Computed values

a (0 1 0)-oriented K2NaAlAs2 surface (Ibam, #72) (slab thickness = 7.6 Å) was studied in r²SCAN, where its electron affinity equals 1.0 eV. Within LDA, a (11-20)-oriented ZnSnAs2 surface (P3m1, #156) (slab thickness = 4.2 Å) is found to have an electron affinity of 4.1 eV. a (0 0 1)-oriented ZnSn2O5 surface (Cmcm, #63) (slab thickness = 15.6 Å) was studied in PBEsol+U, where its electron affinity equals 5.9 eV. Within PW91, the (11-20) surface of CdInAlO4 (R3m) (5.0 Å film) is found to have an electron affinity of 4.7 eV. A sheet of MnPS3 was studied in PBEsol, where its electron affinity equals 5.1 eV. a (0 1 0)-oriented Mg2CdZnO4 surface (Amm2, #38) (slab thickness = 16.0 Å) was studied in PBE+D3, where its electron affinity equals 4.6 eV. In experiments on HgTe (F-43m), the electron affinity is 5.5 eV. The (110) surface of HgTe (F-43m) (11.5 Å film) was studied in HSE06, where its electron affinity equals 4.2 eV. Within PBE, a (010) slab of YScInN3 (approximately 7 Å thick, indexed in the ordered unit cell, with Ga on the outermost Y sites) is found to have an electron affinity of 4.3 eV. Within PBE+U, a (0 1 0)-oriented Ca3MnO4 surface (C2/m, #12) (slab thickness = 8.3 Å) is found to have an electron affinity of 0.9 eV. Within r²SCAN, an ultrathin sheet of As2Se3 is found to have an electron affinity of 3.7 eV. Within r²SCAN, a (0 1 0)-oriented GaAlS3 surface (Cc, #9) (slab thickness = 6.4 Å) is found to have an electron affinity of 3.6 eV. a (11-20)-oriented In2GaAlN4 surface (P3m1, #156) (slab thickness = 5.1 Å) was studied in HSE06@PBE, where its electron affinity equals 4.4 eV. Measurements on ZrO2 (phase not stated) find an electron affinity of 2.07 eV. a (1 0 0)-oriented ZrO2 surface (P42/nmc, #137) (slab thickness = 9.0 Å) was studied in LDA, where its electron affinity equals 2.5 eV. A sheet of TiSSe (R3m) (1 layer) was studied in PBE+D3(BJ), where its electron affinity equals 5.7 eV. An ultrathin sheet of GeSb2Se2Te2 was studied in HSE06 (remark: doubtful), where its electron affinity equals 5.6 eV. Within rev-vdW-DF2, a (0 0 1)-oriented Na3AsS4 surface (P-421c, #114) (slab thickness = 18.0 Å) is found to have an electron affinity of 4.5 eV.